Simulation summary

* cubic Sc$_2$O$_3$ [Ia$\bar{3}$], Li$_\text{Sc}$, 8a site, CN = 6 (O), d$_{avg}$ = 2.12 Å: HSE06 d$_{min}$(Li–O), q = +3 1.93 Å, displacement of Li from the lattice site in charge state +3 0.93 Å, d$_{min}$(Li–O), q = +2 1.93 Å, displacement of Li from the lattice site in charge state +2 0.81 Å, d$_{min}$(Li–O), q = -2 2.20 Å, displacement of Li from the lattice site in charge state -2 0.04 Å
* YAG (Y$_3$Al$_5$O$_{12}$), Li$_\text{Al}$, at the 24d position, 4 × O at ⟨d⟩ = 1.77 Å: DD-RSH-CAM (remark: this charge state isn't settled) d$_{min}$(Li–O), q = +4 1.79 Å, displacement of Li from the lattice site in charge state +4 1.75 Å
* rhombohedral BaTiO$_3$, Li$_\text{i}$: r2SCAN d$_{min}$(Li–O), q = +1 1.92 Å
* ordered Hf$_{0.5}$Zr$_{0.5}$O$_2$ [Cmmm], Li$_\text{Zr}$: DD-RSH-CAM d$_{min}$(Li–O), q = -3 2.15 Å, displacement of Li from the lattice site in charge state -3 0.06 Å